Q: What does PBEsol+DMFT at 600 K with a fixed double counting give for V$_2$Mn$_3$ intermetallic (C2/m) (double counting: fixed, bands: pbesol, kelvin: 600)?
A: The relative DMFT spectral weight of the magnetic ions at the poorer gap edge (taken as 0 for no gap or a gap set by a wide band) is 0.00 %.

Q: What does r2SCAN give for the rubidium nitride RbN (Immm)?
A: The volume is 25 Å^3/atom.

Task: estimate the r2SCAN result for W$_3$MnRh$_4$ intermetallic (Pmm2).
Answer: modulus of rigidity 121 GPa and Young's modulus E 314 GPa

Q: What does r2SCAN+DMFT on the frontier bands at 600 K give for Y2Cr2O7 (I41/a) (bands: r2scan, kelvin: 600)?
A: The instantaneous local magnetic moment along one axis from DMFT on the frontier bands is 1.99 μB.

Q: What does r2SCAN give for Ge1 O6 Ru1 Ti1 (P2$_1$)?
A: The formation enthalpy is -2.1 eV atom⁻¹.

Task: estimate the r2SCAN+rVV10 result for ZrC2N4 (Pca21).
Answer: volume 9 Å^3/atom

Q: What does r2SCAN give for the nickel palladium telluride Ni$_3$Pd$_6$Te (C2/m)?
A: The largest local moment is 1.08 μB, the spontaneous magnetization is 0.00 T, the absolute value of the spin polarization at E$_F$ is 0.00 % and the energy by which FM order is favored over the best competing order is -4 meV per magnetic atom.

Q: What does r2SCAN give for the lutetium indium oxide Lu$_3$InO (Pm$\bar{3}$m)?
A: The volume is 20 Å^3/atom.

Q: What does r2SCAN give for the calcium cobalt nitride CaCo$_4$N$_4$ (I4/m)?
A: The largest local moment is 1.49 μB, the spontaneous magnetization is 0.00 T, the absolute value of the spin polarization at E$_F$ is 0.00 % and the energy by which FM order is favored over the best competing order is -58 meV per magnetic atom.

Task: estimate the RPBE against the same mixture relaxed again result for Hf$_2$W$_3$Tc$_2$Zn intermetallic (P4/mmm) (compare: mixture).
Answer: RPBE energy relative to the mixture of competing phases 63 meV per atom

Q: What does r2SCAN give for a (101) slab of cobalt silicide Co$_3$Si (I4/mcm)?
A: The vacuum work function is 4.8 eV.

Q: What does r2SCAN give for Fe3PdSb4 (P63/mmc)?
A: The volume is 19 Å^3/atom.